ordered W0.75Mo0.25 (Cmmm, orthorhombic) was studied in GGA-PBE, where its N(E) within ~0.4 eV of E_F equals 0.524 states/eV per atom.
Within r²SCAN+SOC, a neutral In-on-Ti antisite (InTi) (next to 2 Ag, 4 In and 8 Ti) in Ti2AgIn (P4mm, tetragonal) (32-atom cell) is found to have a N(E) within ~0.4 eV of E_F of 0.783 states/eV per atom.
Hf on the Zr site (HfZr) (site 4 of 4) in ordered ZrAs1.5P0.5 (Pm, monoclinic) (6.25% Hf) was studied in GGA-PBEsol, where its N(E) within ~0.4 eV of E_F equals 0.192 states/eV per atom.
Hf on the Pa site (HfPa) in PaPt3 (P6_3/mmc, hexagonal) (1 in 6) was studied in r²SCAN+D3(BJ)-ATM, where its N(E) within ~0.4 eV of E_F equals 0.455 states/eV per atom.
Within GGA-PBE, Pt substituting for Co in CoNiAl2 (P4/mmm) (25% Pt) is found to have a N(E) within ~0.4 eV of E_F of 0.482 states/eV per atom, a spin polarisation in the vicinity of the Fermi level of 1.89 %, a net μ_spin per cell of 1.833 Bohr magnetons and a largest atomic spin magnetic moment of 0.610 Bohr magnetons.
Within optB88-vdW, a neutral H interstitial defect (H_i) in Sn2S2SeTe (P3m1, trigonal) (36-atom cell) is found to have a N(E) within ~0.4 eV of E_F of 0.302 states/eV per atom.
Within GGA-PBE, Sb on the Ni site (SbNi) in rock-salt NiO (1 in 16) (remark: not the ground state) is found to have a N(E) within ~0.4 eV of E_F of 0.498 states/eV per atom, a spin polarisation in the vicinity of the Fermi level of -53.51 %, a net μ_spin per cell of 26.74 Bohr magnetons and a largest atomic spin magnetic moment of 1.503 Bohr magnetons.
A neutral vacant C site (VC) in Ti4Al2CN (P-3m1, trigonal) (32-atom cell) was studied in GGA-PBE, where its N(E) within ~0.4 eV of E_F equals 0.535 states/eV per atom.
Within DFT-LDA, Hf4Zr2C3N3 (Cm, monoclinic) is found to have a N(E) within ~0.4 eV of E_F of 0.227 states/eV per atom.
A neutral N vacancy (site 2 of 3) in Ga4N3P (P3m1) (32-atom cell) was studied in r²SCAN, where its N(E) within ~0.4 eV of E_F equals 0.107 states/eV per atom.
Within optB86b-vdW, vanadium on the W site in tetragonal WSi2 (I4/mmm, tetragonal) (20% V) is found to have a N(E) within ~0.4 eV of E_F of 0.229 states/eV per atom.
Within r²SCAN+D3(BJ)-ATM, a neutral vacant N site (VN) (site 3 of 3) in Ti6CN5 (P-1, triclinic) (24-atom cell) is found to have a N(E) within ~0.4 eV of E_F of 0.378 states/eV per atom.
cubic Laves phase CaRh2 was studied in GGA-PBE, where its N(E) within ~0.4 eV of E_F equals 1.044 states/eV per atom.
A neutral vacant Sb site (VSb) (site 1 of 2) in Ga3AsSb2 (P3m1, trigonal) (24-atom cell) was studied in GGA-PBE (remark: doubtful), where its N(E) within ~0.4 eV of E_F equals 0.165 states/eV per atom.
In on the Pt site (InPt) (next to 3 S, 1 Se and 2 Te) in Pt3TeS3Se2 (Cm, monoclinic) (1 in 9) was studied in GGA-PBE, where its N(E) within ~0.4 eV of E_F equals 0.223 states/eV per atom.
Within GGA-PBEsol, Sb substituting for Ru in RuO2 (I41/amd) (10% Sb) is found to have a N(E) within ~0.4 eV of E_F of 0.614 states/eV per atom.
A neutral Te-on-Cd antisite (TeCd) (next to 2 Se and 2 Te) in Cd3SeTe2 (C2, monoclinic) (24-atom cell) was studied in GGA-PBEsol, where its N(E) within ~0.4 eV of E_F equals 0.074 states/eV per atom.
Within r²SCAN+rVV10, Ta substituting for Nb in Nb2CP (P63/mmc) (1 in 16) is found to have a N(E) within ~0.4 eV of E_F of 0.325 states/eV per atom.
Ru on the Co site (RuCo) (6-fold site) in Ti4Co7Ge6 (Im-3m, cubic) (14.3% Ru) was studied in GGA-PBEsol (remark: doubtful: the average over energy may be far from the value at the Fermi level itself, and can even change the other way), where its N(E) within ~0.4 eV of E_F equals 0.520 states/eV per atom.
Within r²SCAN+rVV10, C on the N site (CN) (site 2 of 4) in TaMoN2 (P3m1, trigonal) (1 in 16) is found to have a N(E) within ~0.4 eV of E_F of 0.277 states/eV per atom.
Within r²SCAN, Zr2InC MAX phase is found to have a N(E) within ~0.4 eV of E_F of 0.280 states/eV per atom.
Within r²SCAN+SOC, W2Nb2AsP3 (Fmm2, orthorhombic) is found to have a N(E) within ~0.4 eV of E_F of 0.374 states/eV per atom.
Al on the Mo site (AlMo) in MoRe3S4Te4 (R3m, rhombohedral) (1 in 4) was studied in r²SCAN+D3(BJ), where its N(E) within ~0.4 eV of E_F equals 0.320 states/eV per atom.
orthorhombic PdSi was studied in r²SCAN, where its N(E) within ~0.4 eV of E_F equals 0.243 states/eV per atom.
Within GGA-PBEsol, N substituting for C (site 2 of 2) in Si2CGe (R3m) (1 in 8) is found to have a N(E) within ~0.4 eV of E_F of 0.222 states/eV per atom.
Within r²SCAN, C on the N site (CN) (site 1 of 6) in TiTaNb4N6 (P3m1, trigonal) (5.56% C) is found to have a N(E) within ~0.4 eV of E_F of 0.296 states/eV per atom.
A neutral vacant N site (VN) (site 6 of 6) in ordered W0.375Mo0.625N (Cm, monoclinic) (32-atom cell) was studied in r²SCAN, where its N(E) within ~0.4 eV of E_F equals 0.372 states/eV per atom.
Within GGA-PBE, Ti2MoWGe4Si4 (C2, monoclinic) is found to have a N(E) within ~0.4 eV of E_F of 0.384 states/eV per atom.
Ge on the Al site (GeAl) in RuAl2 (P4/mmm, tetragonal) (1 in 16) was studied in GGA-PBEsol, where its N(E) within ~0.4 eV of E_F equals 0.373 states/eV per atom.
A neutral vacant As site (VAs) in rock-salt AlAs (54-atom cell) was studied in DFT-LDA, where its N(E) within ~0.4 eV of E_F equals 0.330 states/eV per atom.
Zr3CN (R3c, rhombohedral) was studied in DFT-LDA, where its N(E) within ~0.4 eV of E_F equals 0.613 states/eV per atom.
A neutral vacant Sb site (VSb) (site 2 of 2) in GeGa2Sb2Te7 (P3m1, trigonal) (36-atom cell) was studied in DFT-LDA (remark: doubtful: the average over energy may be far from the value at the Fermi level itself, and can even change the other way), where its N(E) within ~0.4 eV of E_F equals 0.339 states/eV per atom.